OH-terminated m-ZrO2(-111) (4.5 bridging OH nm⁻²), surface O atom (bonded to 3 Zr, and to Hf of the adsorbate; 0.6 Å below the adsorbate-free surface's top heavy atom) beside intact adsorbed HfI4, adsorbate coverage of 0.75 per nm² / r2SCAN+rVV10 (remark: a bond of the surface opens) / shortest bond length O-Zr: 2.23 Å / longest bond length O-Zr: 2.78 Å / bond length O-Hf (to the adsorbate): 2.06 Å